Computed values

We ran r2SCAN+rVV10 on Ru(0001) slab, initially bare, with N surface coverage of 4.0 atoms per square nanometre (0.76 nm^2 surface supercell) (remark: this method missed its lab check on level shifts) and found that its electron work function is 5.40 eV and its change in work function from the unmodified surface is 0.32 eV. We ran r2SCAN-D4//ωB97X-D3(BJ) on gaseous Me2O (name: dimethyl ether) and found that its IP_ad is 9.46 eV. When the removal of one surface atom as AlBr(g) on Al(110) slab, initially bare, with Br surface coverage of 13.3 atoms per square nanometre (0.90 nm^2 surface supercell) is calculated with r2SCAN+rVV10 (remark: not checked against measurements; a rebuilt layer, which a real surface needn't reach; an upper bound), the energy required for removal at the least strongly held site found, any ligands being taken from the surface is 2.72 eV. When the aqueous cleavage of the Sb-O bond of Sb(OH)2-OSb(OH)2 (a cluster model of the native oxide of a III-V compound of Sb) by HF with H3O⁺ (1 M pre-complexed etchant, +3 explicit H2O, associative route) is calculated with ωB97M-V/SMD//B3LYP-D4 (remark: this method missed its lab check; rough, as its top isn't a saddle), the free energy of activation ΔG_act (25 °C, max. rise from reactants or any prior minimum) is 18.2 kJ/mol and the common logarithm of the transition-state theory (TST) rate per bond per second with 1 molar pre-associated etchant at 25 °C is 9.6.